Simulation summary

When triclinic Sr₃Ru₃O₁₃ [P1̄] is calculated with r2SCAN (remark: with most of the surface rearranged), the area fraction of the dominant facet family in the Wulff shape is 52 %, the area-weighted mean surface energy from the Wulff construction is 0.36 J/m^2, the nanoparticle formation energy (size 5 nm) is -1.641 eV/atom and the ECS sphericity is 0.80.